DFT results

Within r2SCAN meta-GGA, Au5Ca4Ge3 (space group Cm) is found to have a bulk modulus of 76 GPa.